r²SCAN+rVV10 gives the reaction O-H* + MoO2Cl2 → O-MoO2Cl* + HCl at a full inhibitor layer of benzoic acid (bound by PhCOOH + OH* → C7H5O2* + H2O; 3.4 per nm²) on amorphous SiO2 with 4.1 OH per nm² (1.45 nm² cell) (remark: one patch of a glass that a learned potential made; the slab has a lower form) a Bader charge of the reacting O atom at the transition state of -1.42 e, a Bader charge of the reacting H atom at the transition state of 0.46 e, a Bader charge of the reacting Mo atom at the transition state of 2.54 e and a Bader charge of the reacting Cl atom at the transition state of -0.43 e.